Simulation summary

## Si16Sb6As32Te9 (P-3)
r2SCAN+rVV10 results
crystal density: 4.72 g/cc
formation energy with respect to competing phases: 39 meV/atom
energy of cohesion: 3.47 eV per atom

## Ca2AlSbO6 (Fm-3m, cubic)
GGA-PBE results
crystal density: 4.67 g/cc
formation energy with respect to competing phases: 89 meV/atom
energy of cohesion: 5.30 eV per atom

## LiTl3F6 (R-3m, rhombohedral)
r²SCAN results
magnetic moment: 0.0 Bohr magnetons per atom

## YPtAs (P63/mmc, hexagonal)
GGA-PBE results
magnetic moment: 0.0 Bohr magnetons per atom

## Ag2TcBr6 (R-3, rhombohedral)
r2SCAN+rVV10 results
formation enthalpy: -0.5 eV per atom

## dolomite calcium magnesium dicarbonate
r²SCAN results
magnetic moment: 0.0 Bohr magnetons per atom

## Be2(BO3)F (R-3c, rhombohedral)
HSE results
calculated E_g: 8.2 eV

## Ce2Al3Sn3 (Pmmm, orthorhombic)
r²SCAN results
volume: 23 Å^3/atom

## Gd3In (Pm-3m, cubic)
GGA-PBE results
magnetic moment: 5.7 Bohr magnetons per atom

## ZnSe2·5H2O (P21, monoclinic)
r2SCAN+rVV10 results
magnetic moment: 0.0 Bohr magnetons per atom

## K9V2P4F5 (Cm, monoclinic)
r²SCAN results
formation enthalpy: -1.7 eV per atom

## Ag2PO3 (P-31m)
HSE results
calculated E_g^dir: 3.54 eV